r2SCAN+rVV10 predicts that triclinic C14H6BiClN2O4 in P-1, #2 has an elastic constant (C11) of 17.5 GPa, an elastic constant (C12) of 12.8 GPa, an elastic constant (C13) of 17.1 GPa, an elastic constant (C22) of 27.5 GPa, an elastic constant (C23) of 14.5 GPa and an elastic constant (C33) of 34.2 GPa.

r2SCAN meta-GGA gives rhombohedral intermetallic Mn3Sn2 in R-3m, #166 a states at the Fermi level per eV per atom of its element (Mn 3d) of 0.79, a states at the Fermi level per eV per atom of its element (Sn 5s) of 0.031 and a states at the Fermi level per eV per atom of its element (Sn 5p) of 0.27.

HSE06 hybrid DFT gives cubic dysprosium yttrium nitride DyY3N4 in Pm-3m, #221 (remark: 4f levels left out) a computed least direct gap of 1.03 eV.

r2SCAN+rVV10 predicts that Ba2PuS6 in P42/nmc has a largest spin moment within a sphere of 3.98 μB.

r2SCAN meta-GGA predicts that MgIrB4 in Pbam has a field gradient Vzz (Mg) of 0.40 ×10²¹ V/m², a field gradient's asymmetry (Mg) of 0.89, a quadrupole coupling size (Mg) of 1.94 MHz and a highest NQR line (Mg) of 0.523 MHz.

r2SCAN meta-GGA gives Sc4Pd2CuGa in R-3m a mean Bader basin volume (Sc) of 11.3 Å³, a mean Bader basin volume (Pd) of 26.5 Å³, a mean Bader basin volume (Cu) of 21.5 Å³ and a mean Bader basin volume (Ga) of 23.5 Å³.

r2SCAN+rVV10 shifted to the HSE06 gap gives monoclinic thallium cerium neptunium selenide Tl3Ce2NpSe6 in C2/m, #12 a refractive index at long wavelengths of 2.52, an electronic permittivity of 6.37, a refractive index at 589 nm of 2.68, a birefringence at long wavelengths of 0.050, a birefringence at 589 nm of 0.097 and an onset of direct absorption at 1 per μm of 2.55 eV.

r2SCAN meta-GGA gives tetragonal intermetallic FeRuIr2 in P4/mmm, #123 a mean interband ε2 from 800 to 2500 nm of 96.

r2SCAN meta-GGA predicts that hexagonal scandium indium telluride Sc10In3Te3 in P-62m, #189 has a resistivity times mean free path along worst axis of 67.1 ×10⁻¹⁶ Ω m².

r2SCAN meta-GGA predicts that CdAlIO6 in P-31c has an energy of formation of -1.43 eV/atom.

r2SCAN meta-GGA predicts that monoclinic intermetallic Au8Zn2Sn in C2/m, #12 has a states at the Fermi level of 0.31 per eV per atom.

r2SCAN+rVV10 gives Rb2CuMgCl5 in Cmc21 a mean electron mass of 0.43 m_e.

r2SCAN meta-GGA predicts that orthorhombic intermetallic ZrAgAu in Imm2, #44 has an energy of formation of -0.36 eV/atom.

GW (G₀W₀@r2SCAN) gives cubic barium copper tantalum oxide Ba2CuTaO6 in Fm-3m, #225 a computed least direct gap of 1.75 eV, a computed band gap with spin-orbit coupling of 1.63 eV, a quasiparticle weight at valence top of 0.68 and a quasiparticle weight at conduction bottom of 0.62.

r2SCAN meta-GGA gives monoclinic As1 O5 Pd1 Sr1 in C2/c, #15 a log moment slope with log volume of 0.11 and a hydrostatic bulk modulus of 59.1 GPa.

r2SCAN+rVV10 gives orthorhombic rubidium lithium thorium sulfide RbLiThS3 in Cmcm, #63 an electron mass (along a) of 0.72 m_e, an electron mass (along c) of 1.0 m_e and an electron mass (along b) of 1.7 m_e.